| compound | symmetry | functional | Raman scattering efficiency of the strongest peak in the 1800–2800 cm⁻¹ range [10⁻⁹ per cm and steradian] |
|---|---|---|---|
| cubic RbBH4 | F-43m | DFT-r2SCAN | 196.2 |